r²SCAN+rVV10 predicts that CsKGeTeS2 (space group C2/m, no. 12) has a nearest-neighbour bond length d(Ge–S) of 2.16 angstrom, a nearest-neighbour bond length d(Ge–Te) of 2.52 angstrom, a nearest-neighbour bond length d(K–S) of 3.19 angstrom and a nearest-neighbour bond length d(Cs–S) of 3.49 angstrom. r2SCAN predicts that CuIn5S8 (space group P-42m) has a nearest-neighbour bond length d(Cu–S) of 2.31 angstrom and a nearest-neighbour bond length d(In–S) of 2.44 angstrom. r2SCAN gives Hf2FeAs2 (space group P63/mmc, no. 194) a nearest-neighbour bond length d(Fe–As) of 2.33 angstrom and a nearest-neighbour bond length d(Hf–As) of 2.73 angstrom. r²SCAN+U+rVV10 gives Co(AsF3)2(AsF6)2 (space group P21/c) a nearest-neighbour bond length d(As–F) of 1.71 angstrom and a nearest-neighbour bond length d(Co–F) of 2.03 angstrom.